Formula, Space group, Case, Theory, Remark, Result
H interstitial in amorphous In-Ga-Zn-O (In:Ga:Zn = 5:1:6), -, "162-atom supercell, sample 6", HISS, "a learned potential made the glass; the activation energy is too high, to judge by measurements", "migration energy for long-range transport measured from the global-minimum site, charge state +1 1.32 eV"
4H-SiC, P63mc, "complex of F in an interstitial position and a substitutional Al impurity at the Si site, 4H polytype, charge state 0, point group Cs", HSE06 at r2SCAN's lattice, -, bond length r(F–C) in the defect centre 1.431 Å; bond length r(Al–F) in the defect centre 1.729 Å
pair of neutral Te and Pb atoms in vacuum, -, "lowest state found, head-on (180° c.m. scattering), c.m. energies", scalar-relativistic ωB97M-V, "not checked against measurements; lacks spin-orbit coupling, which matters here", distance of closest approach at 1 eV 2.040 Å; distance of closest approach at 3 eV 1.967 Å; distance of closest approach at 10 eV 1.807 Å; distance of closest approach at 30 eV 1.585 Å; distance of closest approach at 100 eV 1.302 Å
ZrHfO4, Pc, "N in an interstitial position, polar orthorhombic phase, Hf and Zr in alternate (001) planes, charge +2, spin 1/2, about C1 symmetry, nucleus: O with 1 N at 1.31 Å, 2 Hf at 2.17 to 2.29 Å and 1 Zr at 2.74 Å, 1.31 Å from the atom with the most spin", hybrid DFT (HSE06), -, ¹⁷O hyperfine coupling (Axx + Ayy + Azz)/3 -18.0 MHz; ¹⁷O anisotropic hfi parameter (A∥ − a)/2 -35.9 MHz; CQ(¹⁷O) -11.4 MHz; EFG asymmetry parameter η 0.50; integrated spin magnetization in the atom's Voronoi volume 0.196 electrons; PAW-sphere s spin population of the atom 0.003 electrons
beta-Ga2O3, C2/m, interstitial Pd, r2SCAN with HSE06 band edges, a lower state may be missing, "ZPL (e⁻ capture at q = +2) 2.12 eV; dFC (electron capture, initial charge state +2) 1.67 eV; average vibrational quantum for electron capture by a centre of charge +2 39 meV; lower bound on the electron–phonon coupling strength (Huang–Rhys S) for electron capture at defect charge +2 42.7; classical electron capture barrier for charge state +2 0.03 eV"
polar orthorhombic ZrO2 (space group 29) with cation-site In at 6.25% and compensating O vacancies on 1.56% of the O sublattice, -, "σ = 0, Zr30In2O63 SQS (one configuration), monodomain, direction 1 = longest axis, direction 3 = +P defined from the fluorite structure", DFT (r2SCAN), not checked against measurements, C44 80 GPa; C55 74 GPa; C66 107 GPa
C2F5⁻(g) → CF3CF⁻(g) + F(g), -, parent molecule: pentafluoroethyl radical, ωB97M-V//ωB97X-D3(BJ), not checked against measurements, dissociation energy (T = 0 K) 4.86 eV
Pd, Fm-3m, "solute In on the (111) surface, unreconstructed, with the B step (close-packed, with a triangular microfacet), on the vicinal (332) surface with terraces 12.7 Å wide, one In per 8.2 Å of step, with In as an adatom on the terrace, in an hcp hollow", DFT-PBEsol, -, Δz above the unrelaxed top layer of the terrace 2.12 Å; minimum In-Pd distance 2.65 Å
pristine Cu(111), -, "MoO2Cl2 adsorbed on a full inhibitor layer of pyridine (bound by pyridine → C5H4N* + ½ H2; 4.7 per nm²), less one molecule per cell,, slab cell with a surface area of 1.48 nm²", optB88-vdW//r2SCAN+rVV10, "not checked against measurements; the inhibitors move aside, over an unknown barrier", "energy of molecular adsorption, with negative values meaning bound -1.28 eV"
InP, F-43m, "under a constant hydrostatic pressure of 4 GPa, in shear on (111) along [11-2], other stresses relaxed, stress and strain counted from the hydrostatic state", HSE06 on r2SCAN geometries, on a coarse k-mesh that may miss the band edges, energy gap Eg at the strain of maximum r2SCAN stress 0.20 eV
Cu2O(100) with 5.6 bridging OH per nm² (a model of copper's native oxide), -, "reaction Hf(OiPr)4 → Hf(OiPr)3* + OiPr* (with further changes of bonds; Hf(OiPr)4 = tetraisopropoxohafnium), 1.43 nm² cell", HSE06-D3(BJ)//r2SCAN+rVV10, r2SCAN+rVV10 missed its lab check on barriers; a lower path may exist; crowded by its periodic images, transition-state energy relative to the separated reactants -0.97 eV
reaction Co(EtCp)2* + H* → Co(EtCp)* + EtCpH* on Al/Co-terminated CoAl(110), -, EtCpH: 1-ethylcyclopentadiene, harmonic transition-state theory on optB88-vdW//rev-vdW-DF2, the same calculation in rev-vdW-DF2 missed its lab check on barriers; DFT didn't follow the whole path, "lg(kf/s⁻¹) at 200 °C, site-normalised, unit coverages 0.3; lg(kf/s⁻¹) at 300 °C, site-normalised, unit coverages 2.6; lg(kf/s⁻¹) at 400 °C, site-normalised, unit coverages 4.2; base-10 logarithm of the per-site reverse rate constant in s⁻¹ at 300 °C and unit coverages -5.6"
overall reaction WCl5(g) + (13/2) SiHCl3(g) = WSi2(s) + (9/2) SiCl4(g) + (13/2) HCl(g), -, -, r2SCAN+rVV10//rev-vdW-DF2, "this method missed its lab check, putting depositions too far uphill", electronic energy of reaction 0.94 eV; Gibbs free energy of reaction at 200 °C and 1 bar partial pressure of each gas -0.78 eV; Gibbs free energy of reaction at 300 °C and 1 bar partial pressure of each gas -1.11 eV; Gibbs free energy of reaction at 400 °C and 1 bar partial pressure of each gas -1.44 eV
melt-quenched amorphous InGaZnO4 (quench rate 270 K/ps), -, "O atom (bonded to 2 Ga and 2 Zn; 3.08 Å from the defect) at an O vacancy holding two H (charge +2; as one H on metal and a hydroxyl; the missing O was bonded to 3 Zn; nearest metals Zn at 1.8 Å, Zn at 2.2 Å, Zn at 2.5 Å, Zn at 3.2 Å and In at 3.7 Å)", HSE06 on r2SCAN geometries, such values missed their lab check; a learned potential made the glass, ¹⁷O C_Q -3.08 MHz
pair of neutral Be and Pt atoms in vacuum, -, "lowest-energy electronic solution found, vs. two non-interacting atoms", scalar-relativistic Hartree-Fock, not checked against measurements, interatomic potential at 0.45 Å 685.3 eV; interatomic potential at 0.5 Å 500.9 eV; interatomic potential at 0.6 Å 283.1 eV
Al(C2H5)3 adsorbed on Al3Sc(111) exposing both Al and Sc atoms, -, -, detailed balance with unit sticking on optB88-vdW//rev-vdW-DF2, the same calculation in rev-vdW-DF2 missed its lab check on binding energies, log10 of the rate constant for desorption in s⁻¹ at 200 °C 2.8; log10 of the rate constant for desorption in s⁻¹ at 300 °C 5.5; log10 of the rate constant for desorption in s⁻¹ at 400 °C 7.3